DFT results

Ca3Mg6Sb2PAs3 (P31m) by DFT-LDA (remark: doubtful: it includes the strain energy of another functional's geometry) => mixing energy relative to CaMg2PAs and CaMg2SbAs in the P3m1 structure 3.636 meV/atom
K3NaCu2As2 (Pm), Cd_{Na} defect, 1/4 substitution by r2SCAN+rVV10+SOC (remark: doubtful: it includes the strain energy of another functional's geometry) => substitution energy 1.28 eV